formula; symmetry; case; theory; remark; substitutional energy [eV]
A15 V3Ge; -; magnesium replacing germanium (Mg_Ge), 1/8 substitution; mBEEF; doubtful: it includes the strain energy of another functional's geometry; 3.38
hexagonal Nb3S4; P63/m, hexagonal; silver replacing niobium (Ag_Nb), 1/12 substitution; r²SCAN; -; 3.09